DFT results

Formula & Case & Method & Remark & Result \\
\hline
(101) face of α-cristobalite (SiO$_2$) bearing 4.9 single silanols (≡Si–OH) per square nanometre & reaction O-H* + Ti(OEt)4 → O-Ti(OEt)3* + EtOH (first ligand exchange), in-plane supercell area of 1.63 nm² & r²SCAN+rVV10 & this method missed its lab check on barriers & activation energy E$_a$ measured from the adsorbed state 0.19 eV; energy of the transition state with respect to the infinitely separated reactants -1.30 eV; reverse barrier from the adsorbed products 0.46 eV; overall barrier height including desorption, max(E$_j$ − E$_i$) over all states i and later states j 0.80 eV \\
otherwise chlorine-covered germanium (001)-(2×1) surface & reaction SbH3(g) → SbH2* + H* (dissociative adsorption) at the two atoms of one dimer (bare Ge and bare Ge), A = 2.56 nm² per surface cell & RPBE//r²SCAN+rVV10 & r2SCAN+rVV10 missed its lab check on barriers & E$_a$ from the adsorbed state 0.72 eV; TS energy vs. separated reactants 0.22 eV; reverse barrier 1.45 eV \\
(111) face of silicon capped with hydrogen atoms & reaction GeCl4(g) + H* → GeCl3* + HCl(g) (exchange with a surface group; the two bonds swap partners) at a surface Si atom, A = 1.15 nm² per surface cell & rev-vdW-DF2//r²SCAN+rVV10 & not checked against measurements & E$_a$ from the adsorbed state 2.00 eV; TS energy vs. separated reactants 1.71 eV; reverse barrier from the adsorbed products 2.18 eV; energetic span δE, max(E$_j$ − E$_i$) with state j after state i, desorption included 2.00 eV \\
β-Si$_3$N$_4$(0001) with surface group densities of 6.0 nm⁻² for NH$_2$ and 6.0 nm⁻² for NH & etch step (*N)SnF3 + HCl(g) → *NH + SnClF3(g) (HCl breaking the last Sn-N back bond; once the site has reacted with 2 HF; Sn in place of the reacting Si atom; the site also has a dative bond to *NH; the site also has a dative bond to *NH2), simulation cell of 1.50 nm² & HSE06-D3(BJ)//r²SCAN+rVV10 with a ωB97M-V cluster correction & r2SCAN+rVV10 missed its lab check on barriers; a higher saddle may lie on the way; a proton is already shared or passed in the adsorbed state; the saddle covers only a later part of the step & E$_a$ (from the adsorbed state) 1.32 eV \\